Computed values

When [Ga(C3H2O4)3]3- (solvent: water) (octahedral, singlet, ligand bound by 6 carboxyl O; ligand, in any protonation state: malonate) is calculated with ωB97M-V/SMD//B3LYP-D4 with no outer waters, the energy of the highest occupied molecular orbital is -9.764 eV, the lowest unoccupied molecular orbital (LUMO) energy (state may be diffuse) is 0.882 eV, the gas-to-solution transfer energy (continuum solvent model) is -1391.5 kJ mol⁻¹ and the magnitude of the dipole moment with the center of mass as origin is 4.54 D. We ran ωB97M-V/SMD//B3LYP-D4 with no outer waters on [Cu(NH3)5(H2O)]3+ (solvent: water) (spin-1 octahedral complex) and found that its energy of the highest occupied molecular orbital is -10.940 eV, its lowest unoccupied molecular orbital (LUMO) energy (state may be diffuse) is -2.828 eV, its gas-to-solution transfer energy (continuum solvent model) is -1848.3 kJ mol⁻¹ and its magnitude of the dipole moment with the center of mass as origin is 2.49 D. When [Au(C3H2O4)(OH)]2- (solvent: water) (linear, singlet, ligand bound by 1 carboxyl O; ligand, in any protonation state: malonate) is calculated with ωB97M-V/SMD//B3LYP-D4 with no outer waters, the energy of the highest occupied molecular orbital is -9.118 eV, the lowest unoccupied molecular orbital (LUMO) energy (state may be diffuse) is 1.036 eV, the gas-to-solution transfer energy (continuum solvent model) is -795.5 kJ mol⁻¹ and the magnitude of the dipole moment with the center of mass as origin is 18.01 D. When [WF3(OH)3]2- (solvent: water) (spin-1 octahedral complex) is calculated with ωB97M-V/SMD//B3LYP-D4 with no outer waters, the energy of the highest occupied molecular orbital is -6.475 eV, the lowest unoccupied molecular orbital (LUMO) energy (state may be diffuse) is 0.995 eV, the gas-to-solution transfer energy (continuum solvent model) is -888.5 kJ mol⁻¹ and the magnitude of the dipole moment with the center of mass as origin is 2.86 D. When [Y(C2O4)(OH)(H2O)5]⁰(aq) (dodecahedral, singlet, ligand bound by 2 carboxyl O; ligand, in any protonation state: oxalate) is calculated with ωB97M-V/SMD//B3LYP-D4 with no outer waters, the energy of the highest occupied molecular orbital is -9.652 eV, the lowest unoccupied molecular orbital (LUMO) energy (state may be diffuse) is 0.519 eV, the gas-to-solution transfer energy (continuum solvent model) is -344.8 kJ mol⁻¹ and the total dipole moment is 26.08 D.